Calculated properties

Q: What does r2SCAN+rVV10 on rev-vdW-DF2 geometries give for an ordered monolayer of the alcohol C8H18O (R-OH → RO* + ½ H2, R = octyl) on bare Ni(111) (5.5 molecules per nm², 2 per cell) (remark: not checked against measurements; uncertain by about 0.2 μB)?
A: The spin moment of the ferromagnetic slab after coating minus that before is -0.1 μB per molecule.